Calculated properties

Compound & Symmetry & System & Theory & Remark & Result \\
\hline
Fe$_{3}$Pt$_{2}$Pd$_{3}$ & P$\bar{4}$m2 & - & r2SCAN & - & total magnetic moment per atom 1.41 Bohr magnetons per atom \\
BaHg2BiSb & P21/m & - & N12 & - & DOS near E$_{F}$ (about ±0.2 eV) 0.380 states/eV per atom \\
RbInI$_{4}$O$_{12}$ & C2 & +1% biaxial strain in the (001) plane, other dimensions held & HSE06 & - & theoretical bandgap energy 4.54 eV \\
ThOI$_{2}$ & R3m & - & rev-vdW-DF2 & - & single-crystal elastic constant C33 34.51 GPa; single-crystal elastic constant C44 7.52 GPa; Poisson's ratio ν$_{H}$ in the Hill approximation 0.293 \\
CuCaAlSe$_{3}$ & Cm & - & SG4 & - & lowest zone-center optical phonon frequency (negative if imaginary) 27.36 cm^-1 \\
TiPd$_{2}$ & I4/mmm & at 10 GPa & OFR2 & - & volume per atom 14.3 Å^3/atom \\
LaIrCoO$_{6}$ & P312 & - & GAM & - & volume per atom 13.2 Å^3/atom \\
TiNiCo$_{2}$ & P4/mmm & at 7.5 GPa & SCAN & doubtful & total magnetic moment per atom 0.46 Bohr magnetons per atom \\